Task: estimate the r2SCAN meta-GGA result for the (11-20) surface of RaAs2O6 in P-31m (9.9 Å film).
Answer: γ<sub>surf</sub> 0.6 J/m²

Task: estimate the r2SCAN meta-GGA result for the (100) orthorhombic Cd1 Hg4 S2 Se3 surface in Imm2 (6.4 Å thick layer).
Answer: γ<sub>surf</sub> 0.3 J/m²

Task: estimate the r²SCAN+D3(BJ)-ATM result for the (010) monoclinic Ga1 Te5 Y6 surface in C2/m (19.2 Å thick layer).
Answer: γ<sub>surf</sub> 0.8 J/m²

Task: estimate the HSE03 result for the (101) surface of rutile VO2 in P42/mnm (4.8 Å film) (remark: doubtful: it includes the strain energy of another functional's geometry).
Answer: γ<sub>surf</sub> 0.9 J/m²

Task: estimate the r²SCAN+D3(BJ) result for the (11-20) rhombohedral As5 B1 Ga2 In2 surface in R3m (8.0 Å thick layer) (remark: doubtful: it includes the strain energy of another functional's geometry).
Answer: γ<sub>surf</sub> 0.5 J/m²

Q: What does r²SCAN+D3(BJ) give for the (0001) hexagonal Cu3 In1 surface in P6<sub>3</sub>/mmc (10.7 Å thick layer) (remark: doubtful: it includes the strain energy of another functional's geometry)?
A: The γ<sub>surf</sub> is 1.6 J/m².

Task: estimate the PET-MAD-S 1.6+D3(BJ) (machine-learned potential) result for the (100) tetragonal F1 Se2 Sr1 Y1 surface in P4/nmm (4.1 Å thick layer).
Answer: γ<sub>surf</sub> 0.7 J/m²

Q: What does SevenNet-l3i5 (machine-learned potential) give for the (100) monoclinic Au2 Pd6 Pt1 surface in C2/m (8.3 Å thick layer)?
A: The γ<sub>surf</sub> is 1.3 J/m².